Within DFT-PBE, the (010) face of orthorhombic Fe<sub>3</sub>CoPtNi (Amm2, No. 38) (5.6 Å thick film) is found to have a surface energy per unit area of 2.3 J/m².